Computed values

TASK predicts that C substituting for O, with F added, near the a-Al2O3/a-InGaZnO4 interface (2.8 Å into the amorphous InGaZnO4 from interface 1) (remark: one site in one model; the glass itself may hold the carrier; includes a wider rearrangement of the stack; an unsure charge correction; the same calculation in HSE06 missed its lab check) has a transition level above valence band of amorphous InGaZnO4 (+5/+3) of 1.79 eV.
HISS predicts that V_C near the 4H-SiC/SiO2 interface, SiO2 on both polar faces (3.1 Å into the 4H-SiC from interface 2, the C face, (000-1), of 4H-SiC against SiO2, at a site bonded to 4 Si) (remark: one site in one model; involves a charge that breaks a bond of the interface's own; the same calculation in HSE06 missed its lab check) has a transition level above valence band of 4H-SiC (-1/-2) of 3.25 eV.
HSE predicts that N on O's site next to Zr on Al's site in alpha-Al2O3 (space group R-3c) (charge -1, spin 1/2, about C1 symmetry, nucleus: N with 3 Al at 1.83 to 1.92 Å and 1 Zr at 2.06 Å, part of the defect, 2.06 Å from the atom with the most spin) has a principal ¹⁴N hyperfine value (smallest in size) of -1.01 MHz, a principal ¹⁴N hyperfine value (middle in size) of -1.69 MHz, a principal ¹⁴N hyperfine value (largest in size) of -1.91 MHz and a core-polarization part of the isotropic ¹⁴N hyperfine coupling of 0.67 MHz.
HSE06 on r²SCAN geometries gives an O atom (bonded to 3 In; 2.72 Å from the defect) at interstitial H (charge -1; as a hydroxyl; nearest metals Zn at 2.4 Å, In at 2.7 Å, In at 2.8 Å, In at 2.8 Å and Ga at 3.4 Å) in amorphous In-Ga-Zn-O (In:Ga:Zn = 4:2:3) (remark: such values missed their lab check; a learned potential made the glass; it may ionize in a larger cell; metals trap two of the electrons, and in HSE06 such forms are almost never as stable as charge +1; includes a lasting rearrangement of the glass) a quadrupole coupling C_Q of ¹⁷O of 6.40 MHz.